Formula  Space group  Case  measured  Method  Remark  Valence band maximum below the vacuum level [eV]
bismuth telluride  #166  two-dimensional crystal, 2 layers  Bi2Te3 (R-3m): ionisation energy 5.3 eV (photoemission threshold)  PBE0@PBE  -  5.36
Zr3Se2S4  -  sheet  -  PBE  -  6.05
ordered GaP0.5Sb0.5(110) surface  #31  10.7 Å film  -  MS2  -  5.03
Al1 Ga2 N3  #42  two-dimensional crystal, 1 layer  -  r²SCAN+rVV10  -  5.55
CsCl-type thallium iodide(110) surface  -  5.9 Å film  TlI (Cmcm): ionisation energy 5.6 eV (photoelectric emission)  LDA  -  5.73
h-gallium telluride  -  two-dimensional crystal, 2 layers  GaTe (C2/m): ionisation energy 4.95 eV  HSE06@PBE  -  5.17
gallium antimonide  -  (10-10) surface slab, about 11 Å thick  -  PBEsol  -  4.48
Cr1 Ge1 Te3  -  chromium-site vanadium in a sheet, 25% V  -  r2SCAN  -  5.22
In2AlP2As  P3m1  (11-20) surface, 6.2 Å film  -  PBE  -  5.29
Ge2IBr3  -  sheet  -  PBEsol  -  6.09
sphalerite zinc selenide(110) surface  -  8.0 Å film  ionisation energy 6.82 eV ((110) face, photothreshold)  PBEsol  -  5.69
ordered In0.5Ga0.5S0.5Se0.5  -  gallium-site germanium in a sheet, 1 in 9  -  HSE06  doubtful: the step to a band edge, which was taken from another method's bands, may not hold here  5.14